DFT results

formula & case & method & remark & Hf-177 isotropic HFCC [MHz] & dipolar ¹⁷⁷Hf hyperfine coupling constant T (A∥ = a$_{iso}$ + 2T) [MHz] \\
\hline
baddeleyite-type HfO$_{2}$ & C at the O position paired with Sc at the Hf position, charge +2, spin 1/2, on the O site with 3 Hf at a mean 2.08 Å, about C1 symmetry, nucleus: Hf with 6 O at 2.03 to 2.29 Å and 1 C at 2.44 Å, 2.44 Å from the atom with the most spin & r2SCAN on HSE06 geometries & the isotropic part lacks core polarization & 57.5 & 6.03 \\